Calculated properties

| compound | symmetry | system | method | remark | result |
|---|---|---|---|---|---|
| RuPtNiAl3 | P4mm | Pb substituting for Pt, 1 in 4 | r2SCAN | - | N(E) within ~0.4 eV of E$_{F}$ 0.353 states/eV per atom |
| Ni$_{5}$Au$_{4}$ | I4/mmm, tetragonal | - | PBEsol | doubtful | N(E) within ~0.4 eV of E$_{F}$ 1.515 states/eV per atom |
| Cr23C6 | Fm-3m | Re substituting for Cr (12-fold site), 1 in 23 | r2SCAN | - | lattice parameter a 10.53 Å; mean distance between the dopant and its 12 nearest neighbours 2.551 Å; atomic volume change ΔΩ/Ω$_{0}$ 1.272 % |
| Co2AgAl3 | P4/mmm | neutral Al-on-Co antisite, 24-atom cell | LDA | - | N(E) within ~0.4 eV of E$_{F}$ 0.467 states/eV per atom; spin polarisation in the vicinity of the Fermi level 0.15 %; cell spin magnetic moment 0.143 μB; largest on-site spin moment 0.038 μB |